{"formula": "Zr5Al", "sg": "Cmmm", "xc": "r2SCAN meta-GGA", "G [GPa]": 37.2, "tensile modulus [GPa]": 99.1, "Poisson's ratio σ": 0.33, "density [g/cm3]": 6.12, "bulk modulus B [GPa]": 97.6, "universal anisotropy index A^U": 0.78}
{"formula": "Rh₇Te", "sg": "Fm3̄m", "xc": "r2SCAN meta-GGA", "G [GPa]": 119, "tensile modulus [GPa]": 307, "Poisson's ratio σ": 0.29, "density [g/cm3]": 12.2, "bulk modulus B [GPa]": 249, "universal anisotropy index A^U": 0.25}
{"formula": "TiNbB3", "sg": "Cmcm", "xc": "r2SCAN meta-GGA", "G [GPa]": 235, "tensile modulus [GPa]": 546, "Poisson's ratio σ": 0.16, "density [g/cm3]": 5.93, "bulk modulus B [GPa]": 266, "universal anisotropy index A^U": 0.08}
{"formula": "ScTaIr₆", "sg": "P4/mmm", "xc": "r2SCAN meta-GGA", "G [GPa]": 172, "tensile modulus [GPa]": 434, "Poisson's ratio σ": 0.26, "density [g/cm3]": 19.2, "bulk modulus B [GPa]": 301, "universal anisotropy index A^U": 0.57}
{"formula": "Ta₂NbO₆", "sg": "P4₂/mnm", "xc": "r2SCAN meta-GGA", "G [GPa]": 112, "tensile modulus [GPa]": 292, "Poisson's ratio σ": 0.30, "density [g/cm3]": 8.58, "bulk modulus B [GPa]": 247, "universal anisotropy index A^U": 1.9}
{"formula": "C₁₃H₁₄N₂O₃S", "sg": "P1̄", "xc": "r²SCAN+rVV10", "G [GPa]": 5.9, "tensile modulus [GPa]": 15.5, "Poisson's ratio σ": 0.32, "density [g/cm3]": 1.54, "bulk modulus B [GPa]": 13.1, "universal anisotropy index A^U": 2.4}
{"formula": "YTi₂Ru₃", "sg": "P4/mmm", "xc": "r2SCAN meta-GGA", "G [GPa]": 80.4, "tensile modulus [GPa]": 210, "Poisson's ratio σ": 0.31, "density [g/cm3]": 8.43, "bulk modulus B [GPa]": 182, "universal anisotropy index A^U": 0.55}
{"formula": "Fe2P-type Pt₂Ge", "xc": "r2SCAN meta-GGA", "G [GPa]": 33.1, "tensile modulus [GPa]": 93.8, "Poisson's ratio σ": 0.42, "density [g/cm3]": 16.6, "bulk modulus B [GPa]": 191, "universal anisotropy index A^U": 2.7}